Computed values

Formula  Symmetry  System  Functional  Remark  E_surf [J/m²]
Cs2GeBr6  Fm-3m  (110) surface, 15.1 Å film  BLYP+D3(BJ)  doubtful: it includes the strain energy of another functional's geometry  0.28
Nb4AlC2As  P-6m2  (11-20) surface, 4.8 Å film  DFT-PBEsol  -  2.59
Ge4IrRh (110) surface  I4_1/amd, No. 141  8.3 Å thick film  r2SCAN+SOC  -  1.11
AlN2Y (010) surface  Pna2_1, No. 33  7.0 Å thick film  DFT (LDA)  doubtful: it includes the strain energy of another functional's geometry  1.67
KN4Rb (010) surface  C2/m, No. 12  6.7 Å thick film  DFT-HSE06  doubtful: it includes the strain energy of another functional's geometry  0.21
Pb3SeTe2  C2/c  (010) surface, 20.2 Å film  r2SCAN+rVV10  doubtful: it includes the strain energy of another functional's geometry  0.50
C2Hf3N (10-10) surface  P-3m1, No. 164  5.6 Å thick film  r2SCAN+SOC  doubtful: it includes the strain energy of another functional's geometry  4.04
In3IrRh2 (010) surface  Cmmm, No. 65  19.7 Å thick film  DFT-HSE06  doubtful: it includes the strain energy of another functional's geometry  1.43
N2V3 (0001) surface  R-3c, No. 167  9.4 Å thick film  PET-OMAD-S (machine-learned potential)  -  2.97
Ti2W2C3  C2/m  (001) surface, 15.4 Å film  DFT-r2SCAN  -  2.77
GaIn4Sc5 (110) surface  P4/mmm, No. 123  9.0 Å thick film  r2SCAN+SOC  doubtful: it includes the strain energy of another functional's geometry  1.05
In2Te3 (indium(III) telluride)  R-3c, No. 167  (0001) surface, 6.7 Å thick film  DFT-PBEsol  -  0.15
C6TiZr5 (100) surface  C2/m, No. 12  6.9 Å thick film  HISS  doubtful: it includes the strain energy of another functional's geometry  1.69
Co2NiRh (100) surface  I4/mmm, No. 139  3.6 Å thick film  vdW-DF2  doubtful: it includes the strain energy of another functional's geometry  1.66
Ni2Si2Y3 (010) surface  Immm, No. 71  8.1 Å thick film  MACE-MPA-0 (machine-learned potential)  -  1.40
ZrTe2  C2/m  (010) surface, 5.8 Å film  vdW-DF3-opt1  doubtful: it includes the strain energy of another functional's geometry  1.08
CHf2Sb (11-20) surface  P6_3/mmc, No. 194  6.8 Å thick film  DFT-r2SCAN  -  1.80
LaPt  Cmcm  (100) surface, 3.9 Å film  DFT-PBEsol  -  1.04
CdS3Zn2 (10-10) surface  P31m, No. 157  17.5 Å thick film  SG4  doubtful: it includes the strain energy of another functional's geometry  0.35
Mo2C (dimolybdenum carbide)  Pnnm, No. 58  (010) surface, 5.2 Å thick film  optB88-vdW  doubtful: it includes the strain energy of another functional's geometry  3.17
Rh3Cu  R-3m  (11-20) surface, 6.7 Å film  DFT-HSE06  doubtful: it includes the strain energy of another functional's geometry  2.34
Au2Zn2In  I4/mmm  (101) surface, 10.7 Å film  DFT-HSE06  doubtful: it includes the strain energy of another functional's geometry  0.77
AsO6SbSr (11-20) surface  P312, No. 149  5.1 Å thick film  SCAN+rVV10  doubtful: it includes the strain energy of another functional's geometry  1.11
AlCoTi (110) surface  Cmcm, No. 63  10.9 Å thick film  MS-PBEl  doubtful: it includes the strain energy of another functional's geometry  2.42
As4PSn5 (100) surface  I4/mmm, No. 139  8.0 Å thick film  PET-MAD-S 1.6 (machine-learned potential)  -  0.46
ZrZn3  P63/mmc  (0001) surface, 6.5 Å film  MS-B86bl  doubtful: it includes the strain energy of another functional's geometry  1.51
S2SeTe2Zn5 (11-20) surface  R3m, No. 160  6.0 Å thick film  HISS+SOC  doubtful: it includes the strain energy of another functional's geometry  0.32
C2Ga2MnMo3 (11-20) surface  P3m1, No. 156  4.5 Å thick film  PET-OMat-S (machine-learned potential)  -  2.18
AsBa2GeN (010) surface  P2_1/m, No. 11  10.4 Å thick film  DFT (LDA)  doubtful: it includes the strain energy of another functional's geometry  0.64
PtRu6 (11-20) surface  R-3m, No. 166  5.4 Å thick film  DFT-r2SCAN  -  2.84
Nb7Ta2 (010) surface  C2/m, No. 12  4.6 Å thick film  DFT-PBEsol  -  2.40
AgAu3Sn (110) surface  C2/c, No. 15  9.1 Å thick film  DFT (LDA)  doubtful: it includes the strain energy of another functional's geometry  0.93